Calculated properties

## Sr2Mn2O5 in Pbam, titanium on the manganese site, 1 out of 8
r2SCAN+rVV10 results
remark: not the ground state
energy of substitution: -3.3 eV

## ordered GaAs0.5Sb0.5 in P1, tin on the arsenic site (site 2 of 2), 1 out of 8
DFT-r2SCAN results
energy of substitution: 1.4 eV

## strontium orthostannate in P42/ncm, silver on the strontium site, 1 out of 8
DFT-HSE06 results
remark: doubtful: it includes the strain energy of another functional's geometry
energy of substitution: 7.3 eV

## gamma-manganese tetraphosphide, iron on the manganese site (site 2 of 2), 1 out of 8
DFT-PBEsol results
remark: doubtful: the cell isn't fully relaxed
energy of substitution: 0.4 eV

## ordered Ta0.5Nb0.5C in P-6m2, silicon on the carbon site (next to 3 Nb and 2 Ta), 1 out of 16
DFT-r2SCAN results
remark: doubtful
energy of substitution: 3.4 eV

## Si2Se, sulfur on the selenium site in a sheet, 1 out of 16
r2SCAN+rVV10 results
energy of substitution: -0.4 eV

## Ba2SrSn2Sb4 in C2/m, silicon on the antimony site (7-fold site), 1 out of 16
DFT (LDA) results
remark: doubtful: it includes the strain energy of another functional's geometry
energy of substitution: 0.6 eV

## Ti2Pd2InSb in Fdd2, cadmium on the indium site, 1 out of 4
r2SCAN+D3(BJ)-ATM results
remark: doubtful: it includes the strain energy of another functional's geometry
energy of substitution: 1.2 eV

## Hg2Zn2S3Te in Pm, bromine on the sulfur site (site 3 of 6), 1 out of 12
DFT-HSE06 results
energy of substitution: 0.6 eV

## CuPN2 in I-42d, Pt substituting for Cu, 1 in 8
DFT-PBEsol results
energy of substitution: 2.7 eV

## germanium phosphide, selenium on the phosphorus site in a sheet, 1 out of 24
PET-MAD-S 1.6 (machine-learned potential) results
energy of substitution: 0.1 eV

## NaBa3BiO6 in R-3c, nitrogen on the oxygen site, 1 out of 24
DFT-HSE06 results
energy of substitution: 5.1 eV

## In2GaP2Sb in Imm2, Pb substituting for Ga, 1 in 5
PET-MAD-S 1.6 (machine-learned potential) results
energy of substitution: 1.4 eV

## Pt7Ag5 in P2/m, gold on the silver site (next to 5 Ag and 7 Pt), 1 out of 10
DFT-HSE06 results
energy of substitution: -0.1 eV

## Zr3Pd2Zn7 in C2/m, tungsten on the zirconium site (15-fold site), 1 out of 9
PET-OMAD-S (machine-learned potential) results
energy of substitution: 1.4 eV

## ScRh2Ni in P4/mmm, iridium on the rhodium site, 1 out of 16
DFT (LDA) results
remark: doubtful: it includes the strain energy of another functional's geometry
energy of substitution: 0.0 eV

## Hf2TiS2Se4 in P-3m1, niobium on the hafnium site, 1 out of 8
rVV10 results
energy of substitution: 1.6 eV

## Mg6CdZnS8 in P4/mmm, arsenic on the sulfur site (next to 6 Mg), 1 out of 16
DFT-r2SCAN results
energy of substitution: 3.5 eV

## La4RhIn in C2/c, mercury on the indium site, 1 out of 4
SevenNet-l3i5 (machine-learned potential) results
energy of substitution: 0.2 eV

## Ca4N2ClI in R-3m, O substituting for N, 1 in 8
DFT-HSE06 results
remark: doubtful: it includes the strain energy of another functional's geometry
energy of substitution: -2.1 eV

## Sc2Ti2N3 in P-1, phosphorus on the nitrogen site (next to 3 Sc and 3 Ti), 1 out of 15
DFT-PBEsol results
energy of substitution: 3.2 eV

## Nb3B4 in C2/m, fluorine on the boron site (9-fold site), 1 out of 20
r2SCAN+rVV10 results
energy of substitution: 0.6 eV

## BaCu2O2 in I41/amd, nickel on the copper site, 1 out of 12
DFT-HSE06 results
remark: doubtful: it includes the strain energy of another functional's geometry
energy of substitution: -0.3 eV

## TiCoNi6 in P4/mmm, copper on the nickel site (site 2 of 2), 1 out of 24
DFT-r2SCAN results
energy of substitution: 0.3 eV

## chalcopyrite CuBSe2, germanium on the boron site, 1 out of 8
DFT-PBEsol results
energy of substitution: 0.9 eV

## Ru3Sn7 in Im-3m, iron on the tin site (7-fold site), 1 out of 28
optB88-vdW results
remark: doubtful: it includes the strain energy of another functional's geometry
energy of substitution: 1.7 eV

## Zr3Ti3NbN7 in Cm, hydrogen on the nitrogen site (site 1 of 7), 1 out of 21
DFT-HSE06 results
energy of substitution: 2.5 eV

## ordered Sn0.25Ge0.3125Si0.4375 in Cm, phosphorus on the silicon site (site 1 of 7), 1 out of 14
DFT-HSE06 results
remark: doubtful: it includes the strain energy of another functional's geometry
energy of substitution: 0.4 eV

## CaHSBr in P63mc, selenium on the bromine site, 1 out of 18
DFT-r2SCAN results
energy of substitution: 2.7 eV

## Y2Ga2Se in R-3m, S substituting for Se, 1 in 7
DFT-r2SCAN results
energy of substitution: -0.3 eV

## B20 PtAl, iridium on the platinum site, 1 out of 16
DFT (LDA) results
remark: doubtful: it includes the strain energy of another functional's geometry
energy of substitution: 0.6 eV

## wurtzite magnesium telluride, indium on the magnesium site, 1 out of 18
MACE-MPA-0 (machine-learned potential) results
energy of substitution: 1.7 eV